We ran r2SCAN on BaSi2TeO8 (space group C2/m, No. 12) and found that its bulk over shear modulus is 1.45, its longitudinal sound speed is 5.52 km/s, its transverse sound speed is 3.31 km/s, its mean sound speed is 3.66 km/s, its Debye temperature is 451 K and its minimum lattice thermal conductivity is 1.2 W/(m K).